zinc-blende ZnSe in F-43m, Zn-site P (P_Zn), net charge +1 e; HSE06 (remark: from a small supercell, whose images affect the defect strongly; rough, as an atom is too loosely held to be harmonic); P–Se bond-stretching force constant (4 nearest Se neighbours): 2.2 eV/Å²